DFT results

formula, space group, theory, remark, areal ballistic conductance for transport normal to the (001) plane [×10¹⁵ S/m²], areal ballistic conductance for transport normal to the (110) plane [×10¹⁵ S/m²], areal ballistic conductance for transport normal to the (111) plane [×10¹⁵ S/m²], "ballistic conductance per area, mean over all planes [×10¹⁵ S/m²]"
InLi2Pt, "F-43m, no. 216", DFT (PBEsol), not checked against measurements, 0.831, 0.791, 0.796, 0.805